Task: estimate the DFT-HSE06 result for the Zr$_{\mathrm{Hf}}$–Va$_{\mathrm{O}}$ complex in ferroelectric orthorhombic HfO$_{2}$ (charge +1, spin 1/2, on the O site with 3 Hf at a mean 2.10 Å, about C1 symmetry, nucleus: Hf with 6 O at 2.03 to 2.18 Å, 3.88 Å from the atom with the most spin) (remark: the electron may be partly the host's own; the isotropic part lacks core polarization).
Answer: hafnium-177 hyperfine interaction tensor eigenvalue closest to zero 87.1 MHz, hafnium-177 hyperfine interaction tensor eigenvalue with the middle absolute value 88.5 MHz and ¹⁷⁷Hf HFC principal value A$_{ii}$ (greatest in magnitude) 111 MHz

Q: What does r2SCAN+rVV10 give for the reaction O-InEt2* + H2O → O-InEt(OH)* + C2H6 (co-reactant's ligand exchange; following O-H* + InEt3 → O-InEt2* + C2H6; the grafted In is bonded to one O and one OH of the surface) on α-cristobalite SiO$_{2}$(101) surface with 4.9 single silanol groups/nm² (1.63 nm² cell)?
A: The E$_{HOMO}$ (slab, vs. vacuum, before reaction) is -5.93 eV, the slab LUMO energy relative to vacuum before the reaction step is -1.36 eV and the transition-state shift in the cell's outward dipole with respect to the surface before the reaction step is 0.25 e Å.